Calculated properties

Compound; Symmetry; Method; Result
calcium manganate; Pnma; r2SCAN+U; "density 4.61 g/cm³; energy above competing phases 12 meV/atom"
Ca2C3; C2/m; r2SCAN+rVV10; "density 2.67 g/cm³; energy above competing phases -163 meV/atom; cohesive energy 5.81 eV/atom"
BaHfWO6; P-1; DFT (r2SCAN); "density 7.18 g/cm³; energy above competing phases 173 meV/atom; cohesive energy 6.72 eV/atom"
Li3NbTe4; P-43m; DFT (r2SCAN); "density 3.55 g/cm³; energy above competing phases 74 meV/atom; cohesive energy 3.34 eV/atom"